Task: estimate the ωB97M(2)//PBE0-D3(BJ) result for the gas-phase reaction CH3F → CH3 + F.
Answer: bond-breaking enthalpy at 298 K 459.5 kJ mol⁻¹

Task: estimate the rev-vdW-DF2 result for cyclo-C(CCH)CHCH(O)CHCHCH adsorbed on Mo(111).
Answer: q_Bader(ads) -2.46 e, change in work function due to adsorption of one adsorbate per 1.2 nm² -0.23 eV and largest harmonic frequency of the adsorbed species 3080 1/cm

Task: estimate the rev-vdW-DF2//r2SCAN+rVV10 result for the reaction O-H* + AlMe3 → O-AlMe2* + CH4 (first ligand exchange) on hydroxylated alpha-Al₂O₃ (0001) surface with 15.3 bridging OH groups per square nanometre (in-plane supercell area 1.37 nm²) (remark: not checked against measurements).
Answer: adsorption energy before reaction (negative if bound) -1.49 eV, energy of the separated products relative to the separated reactants -2.36 eV, E(adsorbed products) − E(separated reactants), before desorption -2.56 eV and energy needed to release the adsorbed product into the gas phase 0.20 eV

Task: estimate the B2GP-PLYP-D3(BJ)//ωB97X-D3(BJ) result for e + SnHF₂ → F + SnHF+ + 2e (dissociative ionization, gas phase) (remark: not checked against measurements).
Answer: minimum energy thermochemically required for the reaction at 0 K 12.79 eV

Task: estimate the a collision-limit estimate on CCSD(T)//PBE0-D3(BJ) result for the gas-phase reaction Ge(vinyl)4 → Ge(vinyl)3 + vinyl (remark: not checked against measurements).
Answer: log10 of an upper bound on the high-pressure rate constant in s⁻¹ at 200 °C -20.3, log10 of an upper bound on the high-pressure rate constant in s⁻¹ at 300 °C -13.4 and log10 of an upper bound on the high-pressure rate constant in s⁻¹ at 400 °C -8.5

Q: What does scalar-relativistic r2SCAN give for the nitrogen–titanium neutral-atom pair in isolation (lowest-energy electronic state found)?
A: The E(next) − E(lowest) for the electron configurations found at R = 0.6 Å is 0.85 eV, the E(next) − E(lowest) for the electron configurations found at R = 0.7 Å is 0.08 eV, the E(next) − E(lowest) for the electron configurations found at R = 0.8 Å is 0.05 eV, the E(next) − E(lowest) for the electron configurations found at R = 0.9 Å is 0.30 eV, the E(next) − E(lowest) for the electron configurations found at R = 1 Å is 0.66 eV and the E(next) − E(lowest) for the electron configurations found at R = 1.1 Å is 0.87 eV.

Task: estimate the r2SCAN+rVV10 result for the etch step (*O)Si(CH3)3 + HF(g) → (*O)SiF(CH3)2 + CH4(g) (HF replacing CH3) on α-cristobalite SiO2(101) with 2.4 OSiMe3 and 2.4 OH per nm² (1.63 nm² cell) (remark: this method missed its lab check on barriers).
Answer: intrinsic barrier from the adsorbed state 1.60 eV, energy of the transition state relative to the isolated reactants 1.19 eV and reverse barrier height referenced to the adsorbed products 3.16 eV

Q: What does B2GP-PLYP-D3(BJ)//ωB97X-D3(BJ) give for the fragmentation of an isolated TaCl₅(C₂H₄) molecule into TaCl₅⁻ and C₂H₄ upon electron attachment (remark: not checked against measurements)?
A: The minimum energy thermochemically required for the reaction at 0 K is -2.11 eV.

Task: estimate the ωB97M-V//ωB97X-D3(BJ) result for the gas-phase dissociation Co(allyl)(CO)2 → Co(allyl)(CO) + CO (remark: not checked against measurements; the double hybrid and the other functionals disagree).
Answer: dissociation energy at 0 K 1.33 eV

Task: estimate the LAK ΔSCF on r2SCAN geometries result for an In atom (with a share of the trapped electrons; neighbours O at 2.15, 2.20, 2.31 and 2.42 Å; nearest metal In at 2.81 Å; 1.83 Å from the defect) at an O vacancy (charge 0; the missing O was bonded to 2 In and 2 Zn; nearest metals In at 1.3 Å, In at 1.8 Å, Zn at 2.3 Å, Zn at 2.7 Å and Ga at 3.5 Å) in amorphous In-Ga-Zn oxide (In:Ga:Zn = 2:1:1) (remark: not checked against measurements; a learned potential made the glass; includes a lasting rearrangement of the glass).
Answer: In 3d core-level shift (CLS) from the mean In binding energy in the pristine film 0.16 eV

Q: What does LC-ωPBE-D3(BJ)/SMD//B3LYP-D4 give for F⁻-mediated splitting of SiH(GeH₃)₂-GeH₃ (SiGe model cluster) at its Si–Ge bond under aqueous conditions (3 additional explicit waters, etchant concentration 1 mol/L, associative mechanism, alternative to the lowest-energy path located) (remark: this method missed its lab check; rough, as a constrained structure stands in for a saddle; ωB97M-V's barriers for Ge and SiGe are far above those from measured etch rates)?
A: The Gibbs free energy of activation ΔG‡ at 25 °C for the greatest climb from the reactants or any previously reached minimum is 117.9 kJ mol⁻¹.

Task: estimate the r2SCAN on r2SCAN+rVV10 geometries result for a Cl atom (bonded to Si, and to Ru of the surface; one of 2 alike) of intact adsorbed Si(nPr)Cl3 on clean Ru(0001) surface (adsorbed at a surface density of 0.99 × 10¹⁴ per cm²) (remark: at best metastable, as a reacted form is lower).
Answer: Bader atomic charge q(Cl) in the electronic ground state -0.74 e, Bader charge of Cl with the core hole (hole charge included) -0.14 e and screening electrons gained by the adsorbate with the core hole (Bader count, which overstates charge transfer) 0.47

Task: estimate the PBE0-D3(BJ) on r2SCAN+rVV10 geometries result for one NH3 molecule in Si₄O₅N₂ (amorphous) (at one cell's bottleneck, in a ring of 7 Si, 2 N and 5 O atoms, centred 1.79 Å from the nearest atom of the undisturbed glass, closest contact N to Si 1.80 Å) (remark: not checked against measurements; a learned potential made the glass; bonds of the glass change).
Answer: permeation barrier (highest point on the lowest-barrier path through the glass, relative to the free gas) 1.00 eV and bottleneck energy of the easiest diffusion path through the glass, relative to the most stable site 2.03 eV

Task: estimate the RPBE//rev-vdW-DF2 result for an adlayer of CO on Al/Co-terminated CoAl(110) (0.91 nm² cell) (remark: not checked against measurements; at best metastable in rev-vdW-DF2; a forced packing, past saturation).
Answer: average binding energy per adsorbate at 15.4 per nm², with negative meaning bound -0.35 eV

Task: estimate the scalar-relativistic LDA result for an isolated pair of neutral Ne atoms (lowest electronic state found, relative to the separate atoms) (remark: the same calculation in r2SCAN missed its lab check on noble gases' repulsion below 80 eV).
Answer: pair potential V(r) at r = 2.4 Å -0.009 eV and pair potential V(r) at r = 2.6 Å -0.020 eV

Task: estimate the r²SCAN result for a Ga atom (bonded to 4 O; 3.80 Å from the defect) at an O vacancy holding two H (charge +2; as one H on metal and a hydroxyl; the missing O was bonded to 2 In and 2 Zn; nearest metals In at 1.9 Å, In at 2.1 Å, Zn at 2.4 Å, Zn at 3.1 Å and Ga at 3.6 Å) in InGaZnO₄ (amorphous, low density, 5.53 g/cm³) (remark: such values missed their lab check; a learned potential made the glass).
Answer: gallium-71 quadrupolar coupling C_Q 17.7 MHz and EFG asymmetry parameter η 0.46

Q: What does LAK give for single missing O atom in a stack of amorphous HfO₂ between two Pt(111) electrodes (within the amorphous HfO₂ layer, d = 3.5 Å from the electrode's outermost plane, interface 1, 3 Hf neighbours, 9.9×10¹³ cm^-2) (remark: one site in one model; includes another atom's leaving its site; run without spin; only its sign was checked against measurements)?
A: The change in the barrier to electrons at the gate electrode (positive when the effective work function goes up) is -0.45 eV.

Q: What does HSE06 give for copper at an interstitial site (Cuᵢ) in polar orthorhombic ZrO₂ (remark: this charge state isn't settled)?
A: The closest copper–oxygen distance, charge state -2 is 2.03 Å and the closest copper–oxygen distance, charge state -3 is 2.01 Å.

Task: estimate the HSE06 result for the tin-vacancy pair (Sn_Hf–Vac_O) in monoclinic HfO₂ (charge +1, spin 1/2, on the O site with 3 Hf at a mean 2.08 Å, about C1 symmetry, nucleus: O with 2 Hf at 2.04 to 2.12 Å and 1 Sn at 2.07 Å, 2.07 Å from the atom with the most spin) (remark: this charge is never the stable one).
Answer: Fermi contact hyperfine coupling a_iso of ¹⁷O -66.8 MHz, b(¹⁷O) in A∥ = a + 2b -13.6 MHz, ¹⁷O quadrupole coupling constant -3.65 MHz, EFG asymmetry parameter η 0.32, integrated spin magnetization in the atom's Voronoi volume 0.092 electrons and site-projected net spin of s character (PAW sphere) 0.008 electrons

Q: What does ωB97M-V without VV10//ωB97X-D3(BJ) give for gaseous GaOCl (name: chlorooxogallium)?
A: The molecular dipole moment is 3.65 D.

Task: estimate the CCSD(T)//ωB97X-D3(BJ) result for gaseous SeF3 (name: selenium trifluoride) (remark: not checked against measurements).
Answer: IE_v 11.13 eV, adiabatic IP 8.65 eV, vertical electron affinity (VEA) 2.67 eV and vertical electron detachment energy of the anion 3.57 eV

Q: What does PBEsol + Landauer transport give for F at the asymmetric 52.2° grain boundary (3 -4 0)/(2 -11 10) (Σ75) in fcc Ir (lowest arrangement found, 3.61 solute atoms per nm²) (remark: the same calculation in r2SCAN missed its lab check on pure metals' clean boundaries; the solute changed the boundary's structure)?
A: The Δγ_GB (specific resistance change from the clean GB) is 0.12 fΩ m², the specific resistance is 0.693 fΩ m², the average electron reflection coefficient, incident from the (3 4̄ 0) grain is 58.9 %, the average electron reflection coefficient, incident from the (2 1̄1 10) grain is 58.3 % and the G/A (Landauer) is 0.8459 ×10¹⁵ S/m².

Task: estimate the PBEsol result for the solute Mo on the (111) surface of Cu (Fm-3m) (unreconstructed, with the B step (close-packed, with a triangular microfacet), on the vicinal (332) surface with terraces 11.7 Å wide, one Mo per 7.6 Å of step, with Mo in place of a step-edge Cu atom).
Answer: Mo magnetic moment 2.1 Bohr magnetons

Q: What does r2SCAN+rVV10 give for the reaction HF(g) → F(surface) + 1/2 H2(g) on initially clean diamond(100)-(2×1) with symmetric dimers after adsorption of 2.0 F atoms per nm² (1.01 nm² slab cell) (remark: this method missed its lab check on metals; r2SCAN+rVV10's magnetism here may be an artefact)?
A: The integral reaction energy at this coverage, averaged from zero coverage is -1.16 eV.